Ti2Ir3Sn2 [R3m]
functional: r2SCAN meta-GGA
states at Fermi level with spin-orbit coupling: 0.73 per eV per atom

rhombohedral BaHf4Se8 [R-3m]
functional: r2SCAN+rVV10
states at Fermi level with spin-orbit coupling: 0.32 per eV per atom

tetragonal Ni15Zn4Sb [P4/mmm]
functional: r2SCAN meta-GGA
states at Fermi level with spin-orbit coupling: 0.59 per eV per atom

tetragonal PtAgAu2 [P4/mmm]
functional: r2SCAN meta-GGA
states at Fermi level with spin-orbit coupling: 0.41 per eV per atom